First-principles data

NbSe₂ (P6₃/mmc), Pt_Nb defect (site 2 of 2), on 1 of 16 sublattice sites by optB86b-vdW (remark: doubtful: the cells may differ in a second way, such as a distortion that only some of them made, so their differences needn't come from the stated change) -> DOS near EF (about ±0.4 eV) 0.531 states/eV per atom
SnSiGe2 (P1), neutral Sn-on-Si antisite (site 4 of 4), 32-atom cell, from the pure elements by SCAN (remark: doubtful: it includes the strain energy of another functional's geometry) -> defect formation enthalpy ΔHf 0.10 eV
ordered Cd₀.₂₅Zn₀.₇₅O (I4̄2m), (100) face, 4.7 Å thick film by DFT (PBEsol) -> E_surf 1.86 J m⁻²
LaCuO3 (R-3c), Cd substituting for Cu, 12.5% Cd by DFT (r2SCAN) -> DOS near EF (about ±0.4 eV) 0.237 states/eV per atom
Co₂BaN₂ (I4/mcm) by WC -> DOS near EF (about ±0.4 eV) 0.287 states/eV per atom
SrP (P6̄2m), Se_P defect (site 1 of 2), on 1 of 18 sublattice sites by DFT (r2SCAN) -> substitutional energy -0.44 eV
Cd4Zn2S5Te (Cm), neutral Te-on-Cd antisite (site 3 of 4), 24-atom cell, from the pure elements by DFT (r2SCAN) -> defect formation enthalpy ΔHf 3.35 eV
Al₃PdCo₂ (P4/mmm), (110) face, 7.9 Å thick film by HSE12s (remark: doubtful: the cells may be in different spin or electronic states, so their differences needn't come from the stated change) -> DOS near EF (about ±0.2 eV) 0.315 states/eV per atom, spin polarization near the Fermi level -5.92 %, largest atomic spin magnetic moment 1.927 Bohr magnetons
CaCsSbCl₆ (P312), (112̄0) face, 3.5 Å thick film by DFT (r2SCAN) -> electron affinity 4.02 eV
Ga₃Hf₅ (P6₃/mcm), Gaᵢ× defect, supercell of 32 atoms by optB88-vdW -> DOS near EF (about ±0.4 eV) 0.773 states/eV per atom
Al₄Pt₂WTi (Pmm2), In_Al defect (site 2 of 4), on 1 of 16 sublattice sites by hybrid DFT (HSE06) -> DOS near EF (about ±0.4 eV) 0.371 states/eV per atom
Zr₅Ge₄ (P6₃/mcm), Vac_Ge× defect (8-fold site), Zr-rich limit, 36-atom supercell by hybrid DFT (HSE06) (remark: doubtful: it includes the strain energy of another functional's geometry) -> defect formation enthalpy ΔHf -0.83 eV
Co₂Ti₂Y (I4/mmm), (100) face, 16.4 Å thick film by DFT (PBEsol) -> E_vac − EF 3.82 eV
HgPb₂O₂Cl₂ (C2/m) by MACE-MPA-0 (machine-learned potential) -> atomic volume 22.9 Å³/atom
Pd2Cu (I4/mmm), (101) surface, 13.2 Å film by PET-OMat-S (machine-learned potential) -> E_surf 1.58 J m⁻²
Rb2RuI6 (Fm-3m), (111) surface, 6.4 Å film by HISS -> electron affinity 4.63 eV